Calculated properties

Within PBEsol on HSE06 geometries, a pair made of a silicon vacancy and an oxygen-for-carbon substitution (VSi–OC) in 4H-carborundum in P6$_{3}$mc (4H polytype, charge +1, spin 3/2, on the hexagonal site of C and the quasi-cubic site of Si, about Cs symmetry, nucleus: C with 3 Si at 1.84 to 1.85 Å, with the most spin, mean of 3 alike) (remark: a state with opposed spins is lower; not HSE06's ground state) is found to have a ¹³C Fermi contact term a of 27.3 MHz, a dipolar ¹³C hyperfine coupling constant T (A∥ = a$_{iso}$ + 2T) of 18.7 MHz and an atomic spin population (Voronoi partitioning) of 0.676 electrons.

The vacancy (VC) in cubic diamond (carbon) (charge -2, spin 1, about C3v symmetry, nucleus: C with 4 C at 1.53 to 1.55 Å, 2.44 Å from the atom with the most spin, mean of 3 alike) was studied in DD-PBE0 on HSE06 geometries, where its ¹³C Fermi contact term a equals 14.0 MHz, its dipolar ¹³C hyperfine coupling constant T (A∥ = a$_{iso}$ + 2T) equals 1.78 MHz and its atomic spin population (Voronoi partitioning) equals 0.027 electrons.